{"formula": "LuMoO12P3(01-12)", "sg": "R-3, #148", "xc": "r2SCAN meta-GGA", "E_surf [J/m2]": 0.7}
{"formula": "O7Ti2Zn3(010)", "sg": "Cmc2_1, #36", "xc": "r2SCAN meta-GGA", "E_surf [J/m2]": 1.1}
{"formula": "TaNbSi", "sg": "P-62m", "xc": "r2SCAN meta-GGA", "formation enthalpy [eV/atom]": -0.5}
{"formula": "Ga24In7P32Tc", "sg": "P-43m, #215", "xc": "r²SCANh", "total magnetic moment per atom [Bohr magnetons per atom]": 0.0}
{"formula": "Hf3Si4Zr2", "sg": "P4_12_12, #92", "xc": "r2SCAN meta-GGA", "total magnetic moment per atom [Bohr magnetons per atom]": 0.0}
{"formula": "ordered Ca2Ga2AlO7", "sg": "C2, #5", "xc": "HSE06 hybrid DFT", "volume per atom [Å³ per atom]": 15}
{"formula": "N2NaSc6", "sg": "P-3m1, #164", "xc": "r2SCAN meta-GGA", "ρ [g/cm³]": 3.01, "energy above the convex hull of competing phases [meV per atom]": 103, "atomization energy per atom [eV/atom]": 4.74, "density of states at the Fermi level [per eV per atom]": 0.40}
{"formula": "BiLaO4", "sg": "C2/c, #15", "xc": "r2SCAN meta-GGA", "computed electronic band gap [eV]": 1.4}
{"formula": "LiMgOF", "sg": "P4/nmm", "xc": "r2SCAN meta-GGA", "bulk modulus B_0 [GPa]": 117}
{"formula": "B4KO10Tl3Zn2", "sg": "P-1, #2", "xc": "r2SCAN meta-GGA", "Debye velocity v_D [km/s]": 1.23, "maximum sound velocity over all directions [km/s]": 3.95, "min. single-crystal sound speed (all directions) [km/s]": 0.55, "longitudinal acoustic impedance of the polycrystalline aggregate [MRayl]": 13.6, "minimum lattice thermal conductivity at 300 K (Cahill model) [W/m-K]": 0.43}
{"formula": "Ac2S7Si2", "sg": "P-1, #2", "xc": "r2SCAN meta-GGA", "bulk modulus B_0 [GPa]": 49}
{"formula": "AgGaLu2(111)", "sg": "Fm-3m, #225", "xc": "r2SCAN meta-GGA", "E_surf [J/m2]": 1.3}
{"formula": "Hg3AsSCl", "sg": "P3m1", "xc": "G0W0 with spin-orbit coupling", "computed electronic band gap [eV]": 3.0}
{"formula": "WMo2Se6", "sg": "Cmcm", "case": "(001) surface", "xc": "r2SCAN meta-GGA", "IP [eV]": 5.4}
{"formula": "ordered PbHf0.8Zr0.2O3", "sg": "R-3, #148", "xc": "r2SCAN meta-GGA", "formation enthalpy [eV/atom]": -2.7}
{"formula": "K3Na2Ag3Sn4O12", "sg": "C2/m", "xc": "r2SCAN meta-GGA", "computed smallest valence-to-conduction band separation at the same k-point [eV]": 1.60}
{"formula": "ordered Bi2Te1.5Se1.5", "sg": "R3m, #160", "xc": "HSE06+D3", "computed smallest valence-to-conduction band separation at the same k-point [eV]": 0.40, "ρ [g/cm³]": 8.15, "energy above the convex hull of competing phases [meV per atom]": 0}
{"formula": "wurtzite-derived N2SiZn", "xc": "r²SCANh", "computed electronic band gap [eV]": 4.7}
{"formula": "Al2IrV3(30-31)", "sg": "P6/mmm, #191", "xc": "DFT (PBEsol)", "E_surf [J/m2]": 2.5}
{"formula": "Ge2Pt5Rh(110)", "sg": "Cm, #8", "case": "slab: large", "xc": "r2SCAN meta-GGA", "adsorption energy of H2O calculated with the r²SCAN functional [eV]": -0.57, "adsorption energy of NH3 calculated with the r²SCAN functional [eV]": -1.12, "r2SCAN adsorption energy difference (H2O minus NH3) [eV]": 0.56}
{"formula": "La17ScZn18Si18", "sg": "P-62m", "xc": "r2SCAN meta-GGA", "formation enthalpy [eV/atom]": -0.7}
{"formula": "PdTe2", "sg": "P-3m1", "case": "(0001) surface, sites: 1", "xc": "RPA, on RPBE's structures", "RPA adsorption energy of O [eV]": 1.90, "ΔE_ads of OH at the RPA level [eV]": 0.97, "E_ads(O) − E_ads(OH) (RPA) [eV]": 0.93}
{"formula": "La5Ni2Si3", "sg": "P2_1/m, #11", "xc": "r2SCAN meta-GGA", "⟨γ⟩_Wulff [J/m2]": 0.88, "fraction of the Wulff shape covered by the predominant {hkl} family [%]": 19, "equilibrium morphology flatness": 1.03, "elongation of the Wulff shape": 1.26, "sphericity of the Wulff shape": 0.94, "energy of formation for a particle 5 nanometres in size [eV/atom]": -0.484}
{"formula": "Pt3Bi2Sb", "sg": "Cmcm", "xc": "DFT (PBEsol)", "formation enthalpy [eV/atom]": -0.3}
{"formula": "AlAs4HgInSi", "sg": "I-4, #82", "xc": "HSE06 hybrid DFT", "computed electronic band gap [eV]": 1.1}
{"formula": "Zr5Ge3", "sg": "I4/mcm", "xc": "r2SCAN meta-GGA", "volume per atom [Å³ per atom]": 20}
{"formula": "TiVC2", "sg": "I41/amd", "xc": "r2SCAN meta-GGA", "formation enthalpy [eV/atom]": -0.8}
{"formula": "SeSi4Sr3", "sg": "Pnma, #62", "xc": "r2SCAN meta-GGA", "formation enthalpy [eV/atom]": -0.9}
{"formula": "Mg2Na2OS2", "sg": "I4/mmm, #139", "xc": "r²SCAN+rVV10", "ρ [g/cm³]": 2.53, "atomization energy per atom [eV/atom]": 3.99}
{"formula": "ordered Ba0.125Ca0.875NbF6", "sg": "P1, #1", "xc": "r2SCAN meta-GGA", "ρ [g/cm³]": 2.93, "energy above the convex hull of competing phases [meV per atom]": 43, "atomization energy per atom [eV/atom]": 5.34}
{"formula": "Hf2TiSi4SbSe", "sg": "Amm2", "xc": "r2SCAN meta-GGA", "formation enthalpy [eV/atom]": -0.7}
{"formula": "LuO(OH)", "sg": "I4/m", "xc": "r2SCAN meta-GGA", "volume per atom [Å³ per atom]": 14}